DFT results

CoPt3Ni2 [#12], -0.75% isotropic strain within the (001) plane | GGA-PBEsol | density of states within about 0.2 eV of the Fermi level: 1.235 states/eV per atom | spin polarisation near the Fermi level: -61.86 % | largest spin moment on one atom: 1.912 μB | energy relative to the unstrained cell: 1.837 meV/atom | mean in-plane stress, positive in tension: -3.055 GPa